Simulation summary

1. fluorinated monoclinic HfO2(-111), with 18.3 F per nm², N atom (bonded to N and C, and to Hf of the surface) of intact adsorbed benzotriazole, coverage 0.76 per nm²: r2SCAN on r2SCAN+rVV10 geometries (remark: the surface is metastable, as it has a lower form; a bond of the surface opens) ground-state partial charge on N from Bader analysis -0.73 e, final-state Bader charge of N, including the core-hole charge -0.82 e, ΔN_Bader of the adsorbate (core-hole state minus ground state, overestimates charge transfer) 0.18
2. wurtzite AlN [P63mc], Sc on Al's site next to interstitial N, charge -1, atom: N with 1 N at 1.49 Å, 2 Al at 1.76 to 1.88 Å and 1 Sc at 2.05 Å, part of the defect: r2SCAN meta-GGA ground-state q_Bader(N) -1.48 e, Bader charge difference Δq of N (defective minus pristine crystal) 0.92 e